Calculated properties

crystal; space group; case; theory; remark; result
lone cesium atom on a free-standing one-layer 1H-MoS₂ membrane with one vacant S column (two S atoms missing); -; at its final position after adsorption; r2SCAN+rVV10; -; "QB(Cs) 0.88 e; site-projected moment of Cs (Hirshfeld scheme) 0.00 μB; net magnetic moment (spin) 1 μB; shortest cesium–sulfur distance 3.72 angstrom; shortest cesium–molybdenum distance 4.07 angstrom"
NiSi; Pnma; F trapped at a vacancy of Si; r2SCAN+rVV10 on rescaled r2SCAN geometries; not checked against measurements; "log₁₀ cv for 50% F trapping at 100 °C (cv in vacancies per host atom) -34.5; log₁₀ cv for 50% F trapping at 400 °C (cv in vacancies per host atom) -19.2; log₁₀ cv for 50% F trapping at 800 °C (cv in vacancies per host atom) -12.1"
zincite (OZn); -; Mn substitutional on Zn, total spin moment of 4 μB in the +1 charge state and 5 μB in the 0 charge state; r2SCAN meta-GGA; "from an extrapolated curve; such barriers missed their lab check, and real ones can be far lower"; "Marcus activation energy for electron capture by the defect in charge state +1 0.01 eV; hole capture barrier Eb (classical, CCD, initial charge state q = 0) 0.01 eV; hole capture barrier from Marcus theory (initial charge state 0) 0.02 eV"
bixbyite In₂O₃; -; vacancy-assisted diffusion of substitutional Si on In sites, path: the lowest for long-range travel, charge -2; r2SCAN meta-GGA; "a rival form or path lies close; not checked against measurements"; "migration energy Em at ΔV/V0 = -1.5% (hydrostatic) 1.986 eV; migration energy Em at ΔV/V0 = +1.5% (hydrostatic) 2.323 eV; activation energy for migration in the most favorable orientation, (001) biaxial strain of -2% 1.813 eV; migration energy at -1% strain under uniaxial stress along [110], most favorable orientation 2.157 eV; migration energy at +1% strain under uniaxial stress along [110], most favorable orientation 2.272 eV"
alpha-quartz O₂Si; -; interstitial H atom paired with an interstitial F atom, charge +1, spin 1/2, about C1 symmetry, nucleus: H with 1 O at 1.01 Å, part of the defect, 4.11 Å from the atom with the most spin; HSE06 hybrid DFT; HSE06, which gave the structure, may spread the hole too far; "A_iso(¹H) 0.89 MHz; electron–nuclear dipolar coupling A_dip of ¹H (A∥ = A_iso + 2A_dip) 1.10 MHz; spin density integrated over the atom's Voronoi cell 0.000 electrons"
(CH₃)₃CNH₂* → CH₃C(CH₃)CH₃* + NH₂* on N/Ti-terminated TiN(100); -; -; RPBE//rev-vdW-DF2; not checked against measurements; reaction energy E_rxn, non-interacting separate adsorbates 0.48 eV
surface reaction CCN_ads → C2_ads + N_ads on CoAl(110), Al/Co termination; -; -; rev-vdW-DF2; -; "d(C–N) at the transition state for the bond being cleaved 1.87 angstrom; imaginary frequency of the transition state (magnitude, rigid slab) 411 cm⁻¹; q_Bader(ads) at the TS -2.55 e; zero-point vibrational energy correction to the forward reaction barrier -0.07 eV"
GaN capped with SiO₂ on its polar surfaces; -; "Ga atom (bonded to 3 N at 1.93 to 1.95 Å; 1.9 Å from the defect's centre; 5.9 Å into the GaN from the interface at the Ga face (0001) of GaN) at an N vacancy (charge +1; 5.9 Å into the GaN from the interface at the N face (000-1) of GaN) in a stack"; r2SCAN ΔSCF on HSE06 geometries; "atoms' shifts narrowly missed their lab check; one small model of the interface"; Ga 2p core-level shift relative to the mean binding energy inside defect-free GaN 0.57 eV
α-Al₂O₃; -; C substitutional on O, charge 0, spin 1, about C2 symmetry, nucleus: O with 4 Al at 1.86 to 1.95 Å, 2.91 Å from the atom with the most spin, mean of 2 alike; r2SCAN on HSE06 geometries; in a test radical the isotropic part was over 25% off the all-electron value; "isotropic part of the ¹⁷O hyperfine tensor -3.11 MHz; anisotropic ¹⁷O hyperfine coupling constant b (A∥ = a + 2b) -1.41 MHz"
SiCl₃I* dissociation into SiCl₃* and I* on Si-terminated C54 TiSi₂(111) with 8.8 Si adatoms per nm²; -; in-plane cell area 1.36 nm²; rev-vdW-DF2; -; "d(Si–I) at the transition state for the bond being cleaved 2.71 angstrom; imaginary frequency of the transition state (magnitude, rigid slab) 27 cm⁻¹; q_Bader(ads) at the TS -0.40 e; zero-point vibrational energy correction to the forward reaction barrier -0.02 eV"
SiMe3(NHSiMe3) adsorbed on a free monolayer of MoS2, with one top S in 16 missing; -; molecularly adsorbed at 0.72 per nm²; r2SCAN+rVV10; -; "sum of the net atomic Bader charges over the adsorbate -0.01 e; vacuum level shift upon adsorption -0.02 eV"
baddeleyite-type HfO₂; -; As substitutional on Hf, total spin moment of 1 μB in the -4 charge state and 0 μB in the -5 charge state; HISS; "it has rearranged away from the named sites; one charge is never the lowest (negative U); an unsure charge correction"; "ΔQ (-4/-5) 3.84 amu^½ Å; ΔR_max between charge states -4 and -5 0.22 angstrom"
Cl at the fcc Rh Σ7 (321)[1̄11] symmetric tilt GB; -; replacing rhodium 1.0 Å from the grain-boundary plane, one solute atom for every 0.81 nm²; r2SCAN meta-GGA; this method missed its lab check; E_seg vs. substitutional solute in bulk Rh (E_seg < 0: segregation favored) -1.30 eV
(2×1) Si(100) with H on every dimer atom, one each; -; "etch step (*Si)2SiCl2 + HCl(g) → (*Si)SiCl3 + *SiH (HCl breaking the Si-Si back bond; once the site has reacted with 1 HCl), surface area of 1.18 nm² per cell"; transition-state theory on ωB97M-V//r2SCAN+rVV10; "r2SCAN+rVV10 missed its lab check on barriers; a higher saddle may lie on the way; a lower path may exist; other bonds change too"; "base-10 logarithm of the forward rate per unoccupied site in s⁻¹, from the gas at 1 Torr, 25 °C -27.6; base-10 logarithm of the forward rate per unoccupied site in s⁻¹, from the gas at 1 Torr, 250 °C -14.4; base-10 logarithm of the forward rate per unoccupied site in s⁻¹, from the gas at 1 Torr, 600 °C -7.3; log10 k (k in s⁻¹) at 25 °C, starting from the adsorbed state -20.9"
bare W(110); -; "reaction [C6H13S]* + MoCl5 → Cl* + [C6H13S]MoCl4 at a full inhibitor layer of hexanethiol (bound by HexSH → C6H13S* + ½ H2; 6.1 per nm²), 1.48 nm² cell"; r2SCAN+rVV10; "not checked against measurements; the top may be a constrained point on the way into the layer"; transition-state energy relative to the separated reactants 2.22 eV
H_i in the Mo(110)/a-SiO₂/Mo(110) stack with 1.8 excess O per nm²; -; 7.1 Å from the electrode surface plane at interface 1, inside amorphous SiO₂, 8.9×10¹³ cm⁻²; HSE06 hybrid DFT; "one site in one model; another charge is nearly as low"; "charge state at the electrode Fermi level 0.00 e; defect-to-electrode electron transfer (Bader charge analysis) 0.00; length of the shortest bond formed by the H atom, with O 0.970 angstrom; Bader charge of the H atom 0.65 e"